First-principles data

Formula	System	Functional	Remark	Result
polar orthorhombic (Pca21) Hf0.5Zr0.5O2 with Ti on 3.12% of the cation sites	stress-free, one quasi-random Zr16Hf15TiO64 cell, uniform polarization reversal through the tetragonal structure	PBEsol	not checked against measurements	activation barrier for ferroelectric switching 54.1 meV per formula unit; end-point energy difference of the switching path (final minus initial) at fixed dopant arrangement -0.2 meV per formula unit; Ps along c (ΔP/2) 54.4 μC cm⁻²
a-InGaZnO4 (low density, 5.53 g/cc)	Zn atom (neighbours O at 1.85, 1.96, 1.99 and 2.04 Å; nearest metal In at 3.08 Å; 3.91 Å from the defect) at interstitial H (charge 0; as H on metal; nearest metals Zn at 1.7 Å, Zn at 1.7 Å, Ga at 3.0 Å, Zn at 3.3 Å and In at 3.4 Å)	LAK on r²SCAN geometries	a learned potential made the glass; the structure isn't a minimum in HSE06; this form is never the stable one in HSE06	s-projected atomic spin population (PAW sphere) 0.003 electrons; p component of the local spin magnetization in the PAW sphere 0.004 electrons; spin-up minus spin-down d occupation in the atom's PAW sphere 0.012 electrons
Hf(OMe)4 adsorbed on amorphous Al2O3 with 7.2 OH per nm²	coverage 0.90 per nm², intact	r²SCAN+rVV10	partly dissociated, with a bond stretched by over 18%; one small patch, and a learned potential made the glass; the surface is metastable, as it has a lower form; a bond of the surface opens	d_min(Hf_ads-O_surf) 2.19 Å; d_min(O_ads-Al_surf) 1.78 Å; shortest hydrogen bond donated by surface O-H groups, H···O distance 2.27 Å; largest change in Hf-O bond length on adsorption 0.418 Å; largest change in C-O bond length on adsorption 0.029 Å
dissociative electron attachment to gas-phase HfF3(NH3) giving HfF2(NH3)⁻ (a weakly bound complex of fragments) + F	-	CCSD(T)//ωB97X-D3(BJ)	not checked against measurements	0 K thermochemical limit for the reaction 6.44 eV